{"formula": "CuCo3Ni2", "sg": "Amm2, no. 38", "xc": "PBEsol+DMFT", "largest screened d-shell local moment in the paramagnetic phase [Bohr magnetons]": 1.024, "maximum short-time (τ = 0) d-shell moment [Bohr magnetons]": 1.648, "effective mass enhancement": 2.450}
{"formula": "Mn4Fe2InGa", "sg": "Pmmm, no. 47", "case": "lattice fixed to that of Mn4Fe2AlGa", "xc": "PBEsol+DMFT", "largest screened d-shell local moment in the paramagnetic phase [Bohr magnetons]": 2.105, "maximum short-time (τ = 0) d-shell moment [Bohr magnetons]": 2.736}
{"formula": "LaNi2SiN", "sg": "Cmcm", "xc": "PBEsol+DMFT", "largest screened d-shell local moment in the paramagnetic phase [Bohr magnetons]": 0.037, "maximum short-time (τ = 0) d-shell moment [Bohr magnetons]": 0.965, "effective mass enhancement": 1.163}
{"formula": "Mn2CrTe6", "sg": "C2/m, no. 12", "xc": "PBEsol+DMFT", "largest screened d-shell local moment in the paramagnetic phase [Bohr magnetons]": 3.240, "maximum short-time (τ = 0) d-shell moment [Bohr magnetons]": 3.452}